DFT results

Formula; Symmetry; Case; Functional; Result
Li₃Y₇Ge₂S₈; P1̄; -; r2SCAN meta-GGA; net magnetic moment μ 0.0 Bohr magnetons per atom
V₂SiO₄; Pnma; -; r²SCAN+U; calculated electronic band gap 2.1 eV
HfTaFeCoAs2; Pmn21; -; r2SCAN meta-GGA; mean atomic volume 16 Å^3/atom
Mg₄Cd₄Zn₇GeSe₁₆; C2; -; r2SCAN meta-GGA; "density 4.76 g/cc; energy above the convex hull of competing phases 49 meV atom⁻¹; E_coh 2.95 eV atom⁻¹"
Li₂CdSnS₄; Pmn2₁; neutral point defect V_Cd, Cd-rich conditions; r2SCAN meta-GGA; formation energy E_f 3.9 eV
Mg₃Si₄O₁₀F₂; Cc; (010) face; r²SCAN+rVV10; surface formation energy 2.0 J/m²
Bi₂MgTe₄; C2/m; -; HSE06 with spin-orbit coupling; calculated electronic band gap 0.7 eV
In₃N₂; P3m1; -; GGA-PBEsol; ΔH_f 0.1 eV atom⁻¹